Computed values

Calculations on HfZr₃Se₂S₆ (No. 5) with LDA (remark: doubtful: the cell and its end members may not have kept one structure) yield an excess enthalpy over a mechanical mixture of C222 HfZr₃S₈ and C222 HfZr₃Se₈ of 11.09 meV per atom.